Calculated properties

- K4In4As3P (P1): DFT-LDA (remark: doubtful: it includes the strain energy of another functional's geometry) energy relative to the composition-weighted average of KInP and KInAs in their C2/m forms 1.139 meV/atom